{"compound": "OH-terminated α-cristobalite SiO2(101) with 4.9 OH nm⁻² as single silanols", "system": "reaction Y-O-H* + GaMe3 → Y-O-GaMe2* + CH4 (next cycle's ligand exchange; following O-H* + YCp3 → O-Y(C5H5)2* + CpH and then O-Y(C5H5)2* + H2O → O-Y(C5H5)(OH)* + CpH and then O-Y(C5H5)(OH)* + H2O → O-Y(OH)2* + CpH; the grafted Y is bonded to three O and one OH of the surface), in-plane supercell area of 1.63 nm²", "method": "transition-state theory on r2SCAN+rVV10", "remark": "this method missed its lab check on barriers; a surface group had already gained or lost an atom, unlike in the equation; the starting fragment isn't quite the equation's", "log10 of the pseudo-first-order rate constant (s⁻¹) for reaction of a free site with the gas at 1 Torr and 300 °C": 1.2, "log10 of the pseudo-first-order rate constant (s⁻¹) for reaction of a free site with the gas at 1 Torr and 400 °C": 1.0, "log10 surface reaction rate constant (s⁻¹, from the adsorbed state, 100 °C)": -4.0, "log10 surface reaction rate constant (s⁻¹, from the adsorbed state, 200 °C)": -0.3, "log10 surface reaction rate constant (s⁻¹, from the adsorbed state, 300 °C)": 2.1, "log10 surface reaction rate constant (s⁻¹, from the adsorbed state, 400 °C)": 3.8}
{"compound": "Si(100)-(2×1), with one I on each dimer atom", "system": "etch step (*Si)2(*SiI)SiI + HF(g) → (*Si)2(*SiI)SiF + HI(g) (HF replacing I), 1.18 nm² cell", "method": "transition-state theory on RPBE//r2SCAN+rVV10", "remark": "r2SCAN+rVV10 missed its lab check on barriers; includes the strain of a crowded layer", "log₁₀[r(1 Torr, 25 °C)/s⁻¹] for reaction from the gas phase (r per free site)": -18.3, "log₁₀[r(1 Torr, 250 °C)/s⁻¹] for reaction from the gas phase (r per free site)": -9.2, "log₁₀[r(1 Torr, 600 °C)/s⁻¹] for reaction from the gas phase (r per free site)": -4.3}
{"compound": "chlorinated α-Al2O3(0001) (5.1 nm⁻² terminal Cl, 5.1 nm⁻² bridging OH)", "system": "reaction O-H* + WF6 → O-WF5* + HF (first ligand exchange), in-plane supercell area of 1.37 nm²", "method": "transition-state theory on HSE06-D3(BJ)//r2SCAN+rVV10", "remark": "r2SCAN+rVV10 missed its lab check on barriers; a higher saddle may lie on the way; a lower path may exist; other bonds change too", "log10 of the pseudo-first-order rate constant (s⁻¹) for reaction of a free site with the gas at 1 Torr and 100 °C": -33.9, "log10 of the pseudo-first-order rate constant (s⁻¹) for reaction of a free site with the gas at 1 Torr and 200 °C": -26.6, "log10 of the pseudo-first-order rate constant (s⁻¹) for reaction of a free site with the gas at 1 Torr and 300 °C": -21.8, "log10 of the pseudo-first-order rate constant (s⁻¹) for reaction of a free site with the gas at 1 Torr and 400 °C": -18.4}
{"compound": "Ge(100)-(2×1) with 0.5 ML SH and 0.5 ML H, one of each per dimer, every SH on the same side of the dimer row", "system": "reaction S-H* + Si2Cl6 → S-Si(SiCl3)Cl2* + HCl (first ligand exchange; SiCl3 = trichlorosilyl), A = 1.28 nm² per surface cell", "method": "transition-state theory on ωB97M-V//r2SCAN+rVV10", "remark": "r2SCAN+rVV10 missed its lab check on barriers", "log10 of the gas-surface reaction rate in s⁻¹ per free site at a reactant gas pressure of 1 Torr and 100 °C": -6.4, "log10 of the gas-surface reaction rate in s⁻¹ per free site at a reactant gas pressure of 1 Torr and 200 °C": -5.2, "log10 of the gas-surface reaction rate in s⁻¹ per free site at a reactant gas pressure of 1 Torr and 300 °C": -4.3, "log10 of the gas-surface reaction rate in s⁻¹ per free site at a reactant gas pressure of 1 Torr and 400 °C": -3.7, "log10 k_ads→TS (k in s⁻¹) at 100 °C": 0.2, "log10 k_ads→TS (k in s⁻¹) at 200 °C": 2.6}
{"compound": "otherwise clean GaP(001)-2×4 with mixed dimers", "system": "reaction H2(g) + Cl* → H* + HCl(g) (exchange with a surface group; the molecule's H atom bonds to the surface group's Cl atom, and the rest of the molecule stays on the surface) at a surface Ga atom, H on an adjacent P atom, 2.36 nm² surface cell", "method": "transition-state theory on r2SCAN+rVV10", "remark": "not checked against measurements", "log10 of the pseudo-first-order rate constant (s⁻¹) for reaction of a free site with the gas at 1 Torr and 400 °C": -5.1, "log10 of the pseudo-first-order rate constant (s⁻¹) for reaction of a free site with the gas at 1 Torr and 550 °C": -3.5, "log10 of the pseudo-first-order rate constant (s⁻¹) for reaction of a free site with the gas at 1 Torr and 700 °C": -2.5}
{"compound": "clean InAs(110)", "system": "etch step *InCl + HCl(g) → *InCl-Cl + H (on 1 As), where Cl is shared with In (HCl splitting its H-Cl bond; once the site has reacted with 1 HCl), simulation cell of 1.57 nm²", "method": "transition-state theory on rev-vdW-DF2//r2SCAN+rVV10", "remark": "not checked against measurements; a barrierless path may exist; the molecule first splits at other atoms", "log₁₀[r(1 Torr, 600 °C)/s⁻¹] for reaction from the gas phase (r per free site)": 4.3, "decimal logarithm of the rate constant for barrier crossing from an intermediate, k in s⁻¹, 25 °C": 2.2, "decimal logarithm of the rate constant for barrier crossing from an intermediate, k in s⁻¹, 250 °C": 6.6, "decimal logarithm of the rate constant for barrier crossing from an intermediate, k in s⁻¹, 600 °C": 8.9}
{"compound": "LiF(100)", "system": "ligand transfer F* + SiHCl3 → Cl* + SiHFCl2, which hands Cl to a top Li atom (originally bonded to 5 F), 1.18 nm² cell", "method": "transition-state theory on RPBE//r2SCAN+rVV10", "remark": "r2SCAN+rVV10 missed its lab check on barriers; the saddle may be that of another motion", "log10 of the rate of passing over the activation barrier in s⁻¹ per available site, gas reactant at 1 Torr, 150 °C": -13.2, "log10 of the rate of passing over the activation barrier in s⁻¹ per available site, gas reactant at 1 Torr, 250 °C": -10.5, "log10 of the rate of passing over the activation barrier in s⁻¹ per available site, gas reactant at 1 Torr, 350 °C": -8.6}
{"compound": "InN(000-1):H", "system": "reaction Ga(CH3)3(g) + H* → Ga(CH3)2* + CH4(g) (exchange with a surface group; the molecule's C atom bonds to the surface group's H atom, and the rest of the molecule stays on the surface) at a surface N atom, H on 3 of every 4 surface atoms, 1.30 nm² slab cell", "method": "transition-state theory on HSE06-D3(BJ)//r2SCAN+rVV10", "remark": "not checked against measurements", "log10 of the gas-surface reaction rate in s⁻¹ per free site at a reactant gas pressure of 1 Torr and 550 °C": 1.9, "log10 of the gas-surface reaction rate in s⁻¹ per free site at a reactant gas pressure of 1 Torr and 700 °C": 1.7, "log10 k_ads→TS (k in s⁻¹) at 400 °C": 1.8, "log10 k_ads→TS (k in s⁻¹) at 550 °C": 4.0, "log10 k_ads→TS (k in s⁻¹) at 700 °C": 5.5}
{"compound": "H-covered GaN(0001)", "system": "reaction SiH2Cl2(g) + H* → SiH2Cl* + HCl(g) (exchange with a surface group; the molecule's Cl atom bonds to the surface group's H atom, and the rest of the molecule stays on the surface) at a surface Ga atom, H on three top atoms in four, 1.05 nm² cell", "method": "transition-state theory on RPBE//r2SCAN+rVV10", "remark": "not checked against measurements", "log10 of the gas-surface reaction rate in s⁻¹ per free site at a reactant gas pressure of 1 Torr and 700 °C": -4.8, "log10 of the gas-surface reaction rate in s⁻¹ per free site at a reactant gas pressure of 1 Torr and 900 °C": -3.6, "log10 of the gas-surface reaction rate in s⁻¹ per free site at a reactant gas pressure of 1 Torr and 1100 °C": -2.7}
{"compound": "4H-SiC(0001), with one H on each top Si atom", "system": "etch step (*C)3Si• + NF3(g) → (*C)3SiF + NF2(g) (the dangling bond taking F from NF3), 0.98 nm² cell", "method": "transition-state theory on rev-vdW-DF2//r2SCAN+rVV10", "remark": "r2SCAN+rVV10 missed its lab check on barriers; on the hexagonally stacked one of this polytype's two terraces; semilocal DFT tends to lower or remove radicals' barriers", "log₁₀[r(1 Torr, 25 °C)/s⁻¹] for reaction from the gas phase (r per free site)": 4.2, "log₁₀[r(1 Torr, 250 °C)/s⁻¹] for reaction from the gas phase (r per free site)": 3.6, "log₁₀[r(1 Torr, 600 °C)/s⁻¹] for reaction from the gas phase (r per free site)": 3.6}
{"compound": "otherwise H-terminated Ge(001)-(2×1)", "system": "reaction Si2H6(g) → SiH3* + SiH3* (dissociative adsorption; SiH3 goes to the Ge atom and SiH3 to the Ga atom) at the two atoms of one dimer (bare Ge and bare Ga), A = 2.56 nm² per surface cell", "method": "transition-state theory on HSE06-D3(BJ)//r2SCAN+rVV10", "remark": "r2SCAN+rVV10 missed its lab check on barriers", "log10 of the gas-surface reaction rate in s⁻¹ per free site at a reactant gas pressure of 1 Torr and 300 °C": 1.6, "log10 of the gas-surface reaction rate in s⁻¹ per free site at a reactant gas pressure of 1 Torr and 400 °C": 1.7, "log10 of the gas-surface reaction rate in s⁻¹ per free site at a reactant gas pressure of 1 Torr and 500 °C": 1.8, "log10 k_ads→TS (k in s⁻¹) at 300 °C": 7.3, "log10 k_ads→TS (k in s⁻¹) at 400 °C": 8.1, "log10 k_ads→TS (k in s⁻¹) at 500 °C": 8.6}
{"compound": "fluorinated (110)-oriented rutile SnO2 with a surface fluorine concentration of 9.3 atoms nm⁻²", "system": "ligand transfer F* + HCl → Cl* + HF, which hands Cl to a top Sn atom (originally bonded to 5 O and 1 F), surface area of 1.29 nm² per cell", "method": "transition-state theory on r2SCAN+rVV10", "remark": "this method missed its lab check on barriers; sensitive to the slab's thickness", "log10 of the rate of passing over the activation barrier in s⁻¹ per available site, gas reactant at 1 Torr, 150 °C": -3.9, "log10 of the rate of passing over the activation barrier in s⁻¹ per available site, gas reactant at 1 Torr, 250 °C": -2.7, "log10 of the rate of passing over the activation barrier in s⁻¹ per available site, gas reactant at 1 Torr, 350 °C": -1.9, "log10 k_ads→TS (s⁻¹) at 150 °C, adsorbed state as reactant": 1.6, "log10 k_ads→TS (s⁻¹) at 250 °C, adsorbed state as reactant": 3.4, "log10 k_ads→TS (s⁻¹) at 350 °C, adsorbed state as reactant": 4.6}
{"compound": "clean GaAs(110)", "system": "etch step *AsH + HCl(g) → Cl (on 1 Ga) + *AsH-H (HCl splitting its H-Cl bond; once the site has reacted with 1 HCl), simulation cell of 1.35 nm²", "method": "transition-state theory on HSE06-D3(BJ)//r2SCAN+rVV10", "remark": "not checked against measurements; a barrierless path may exist", "log₁₀[r(1 Torr, 250 °C)/s⁻¹] for reaction from the gas phase (r per free site)": 1.8, "log₁₀[r(1 Torr, 600 °C)/s⁻¹] for reaction from the gas phase (r per free site)": 2.4, "log10 of the elementary-step rate constant in s⁻¹ from the adsorbed state at T = 25 °C": -1.6, "log10 of the elementary-step rate constant in s⁻¹ from the adsorbed state at T = 250 °C": 4.7, "log10 of the elementary-step rate constant in s⁻¹ from the adsorbed state at T = 600 °C": 8.2}
{"compound": "H-covered In0.5Ga0.5P(001)-2×2", "system": "reaction SiH4(g) + H* → SiH3* + H2(g) (exchange with a surface group; the molecule's H atom bonds to the surface group's H atom, and the rest of the molecule stays on the surface) at a surface P atom, one H on each dimer, 1.28 nm² cell", "method": "transition-state theory on HSE06-D3(BJ)//r2SCAN+rVV10", "remark": "not checked against measurements; one random arrangement of the alloy", "log10 of the gas-surface reaction rate in s⁻¹ per free site at a reactant gas pressure of 1 Torr and 400 °C": -3.5, "log10 of the gas-surface reaction rate in s⁻¹ per free site at a reactant gas pressure of 1 Torr and 550 °C": -2.2, "log10 of the gas-surface reaction rate in s⁻¹ per free site at a reactant gas pressure of 1 Torr and 700 °C": -1.2, "log10 k_ads→TS (k in s⁻¹) at 400 °C": 2.6, "log10 k_ads→TS (k in s⁻¹) at 550 °C": 4.3, "log10 k_ads→TS (k in s⁻¹) at 700 °C": 5.5}
{"compound": "β-ZrF4(100) slab", "system": "ligand transfer F* + TiCl4 → Cl* + TiFCl3, which hands Cl to a top Zr atom (originally bonded to 6 F; already with 1 Cl in place of as many F), surface area of 1.54 nm² per cell", "method": "transition-state theory on rev-vdW-DF2//r2SCAN+rVV10", "remark": "r2SCAN+rVV10 missed its lab check on barriers; a higher saddle may lie on the way; a lower path may exist", "log10 of the rate of passing over the activation barrier in s⁻¹ per available site, gas reactant at 1 Torr, 150 °C": -5.9, "log10 of the rate of passing over the activation barrier in s⁻¹ per available site, gas reactant at 1 Torr, 250 °C": -4.6, "log10 of the rate of passing over the activation barrier in s⁻¹ per available site, gas reactant at 1 Torr, 350 °C": -3.8, "log10 k_ads→TS (s⁻¹) at 150 °C, adsorbed state as reactant": 1.6, "log10 k_ads→TS (s⁻¹) at 250 °C, adsorbed state as reactant": 3.7, "log10 k_ads→TS (s⁻¹) at 350 °C, adsorbed state as reactant": 5.1}
{"compound": "diamond(100)-(2×1), with one H on each dimer atom", "system": "etch step (*C)2(*CH)CH + CF3(g) → (*C)2(*CH)C• + CHF3(g) (CF3• taking H), 1.01 nm² cell", "method": "transition-state theory on HSE06-D3(BJ)//r2SCAN+rVV10", "remark": "this method missed its lab check on barriers; semilocal DFT tends to lower or remove radicals' barriers", "log₁₀[r(1 Torr, 25 °C)/s⁻¹] for reaction from the gas phase (r per free site)": 0.9, "log₁₀[r(1 Torr, 250 °C)/s⁻¹] for reaction from the gas phase (r per free site)": 1.6, "log₁₀[r(1 Torr, 600 °C)/s⁻¹] for reaction from the gas phase (r per free site)": 2.3, "log10 of the elementary-step rate constant in s⁻¹ from the adsorbed state at T = 25 °C": 9.5}
{"compound": "HfF4(100)", "system": "ligand transfer F* + In(CH3)3 → CH3* + InF(CH3)2, which hands CH3 to a top Hf atom (originally bonded to 6 F), 1.52 nm² cell", "method": "transition-state theory on RPBE//r2SCAN+rVV10", "remark": "r2SCAN+rVV10 missed its lab check on barriers; the products lie above the transition state", "log10 of the rate of passing over the activation barrier in s⁻¹ per available site, gas reactant at 1 Torr, 250 °C": -7.9, "log10 of the rate of passing over the activation barrier in s⁻¹ per available site, gas reactant at 1 Torr, 350 °C": -6.8}
{"compound": "clean tantalum (110) surface", "system": "reaction SiCl4 → SiCl3* + Cl* (dissociative adsorption), A = 1.23 nm² per surface cell", "method": "transition-state theory on rev-vdW-DF2//r2SCAN+rVV10", "remark": "r2SCAN+rVV10 missed its lab check on barriers", "log10 of the gas-surface reaction rate in s⁻¹ per free site at a reactant gas pressure of 1 Torr and 200 °C": 4.3, "log10 of the gas-surface reaction rate in s⁻¹ per free site at a reactant gas pressure of 1 Torr and 300 °C": 3.9, "log10 of the gas-surface reaction rate in s⁻¹ per free site at a reactant gas pressure of 1 Torr and 400 °C": 3.7, "log10 k_ads→TS (k in s⁻¹) at 100 °C": 11.5, "log10 k_ads→TS (k in s⁻¹) at 200 °C": 11.7, "log10 k_ads→TS (k in s⁻¹) at 300 °C": 11.9}
{"compound": "Cl/Si0.5Ge0.5(100)-(2×1) at a coverage of one Cl on each dimer atom", "system": "etch step Cl2(g) → Cl (held as an anion, near the surface but with no covalent bond to it) + Cl (on a further Ge and a further Si), with the surface's Ge-Si parted (the first reaction of Cl2 near the Si-Ge back bond of (*Ge)2(*GeCl)SiCl), near the site: one Ge that starts bonded to Si at 2.38, Ge at 2.44, Ge at 2.44 and Ge at 2.45 Å, 1.22 nm² cell", "method": "transition-state theory on RPBE//r2SCAN+rVV10", "remark": "r2SCAN+rVV10 missed its lab check on barriers; another bond may react more easily; one random arrangement of the alloy", "log₁₀[r(1 Torr, 25 °C)/s⁻¹] for reaction from the gas phase (r per free site)": -17.6, "log₁₀[r(1 Torr, 250 °C)/s⁻¹] for reaction from the gas phase (r per free site)": -9.0, "log₁₀[r(1 Torr, 600 °C)/s⁻¹] for reaction from the gas phase (r per free site)": -4.3}
{"compound": "β-Si3N4(0001) (θ_Cl = 6.0 nm⁻², θ_NH = 6.0 nm⁻²)", "system": "etch step Cl2(g) → Cl (near the surface, with no covalent bond to it) + Cl (on the site's own Si), with the surface's Si-Cl parted, which frees Cl, where Cl isn't free, but shares its unpaired electron with Cl, 2.6 Å away (the first reaction of Cl2 near the Si-N back bond (to *N) of (*N)2(*NH)SiCl), surface area of 1.50 nm² per cell", "method": "transition-state theory on r2SCAN+rVV10", "remark": "this method missed its lab check on barriers; a spin crossing wasn't calculated; another bond may react more easily; its electronic state is in doubt", "log10 of the rate of passing over the activation barrier in s⁻¹ per available site, gas reactant at 1 Torr, 25 °C": -47.2, "log10 of the rate of passing over the activation barrier in s⁻¹ per available site, gas reactant at 1 Torr, 250 °C": -25.7, "log10 of the rate of passing over the activation barrier in s⁻¹ per available site, gas reactant at 1 Torr, 600 °C": -14.2, "log10 k_ads→TS (s⁻¹) at 25 °C, adsorbed state as reactant": -40.8, "log10 k_ads→TS (s⁻¹) at 250 °C, adsorbed state as reactant": -18.2}
{"compound": "clean aluminum (111) surface", "system": "reaction Ni(CO)4 → Ni(CO)3* + CO* (dissociative adsorption), A = 1.10 nm² per surface cell", "method": "transition-state theory on RPBE//r2SCAN+rVV10", "remark": "r2SCAN+rVV10 missed its lab check on barriers; the saddle may be that of another motion; this method's largest rise lies between other states", "log10 of the gas-surface reaction rate in s⁻¹ per free site at a reactant gas pressure of 1 Torr and 200 °C": -8.7, "log10 of the gas-surface reaction rate in s⁻¹ per free site at a reactant gas pressure of 1 Torr and 300 °C": -7.1, "log10 of the gas-surface reaction rate in s⁻¹ per free site at a reactant gas pressure of 1 Torr and 400 °C": -5.9}